DFT results

Calculations on Be2TeS (P2/m) with PBEsol+D3(BJ) yield a bulk modulus of 42 GPa.

Calculations on Ni3Mo (Pm-3n) with DFT (PBEsol) yield a lowest optical phonon at the zone centre (negative if imaginary) of 106.8 cm⁻¹.

With DFT (r2SCAN), we obtain for HfGe3O8 (Cmmm) an elastic Debye temperature of 659.0 K.

With DFT (PBEsol), we obtain for IrNaTe2 (P6_3/mmc) a mean electron effective mass of 0.21 electron masses.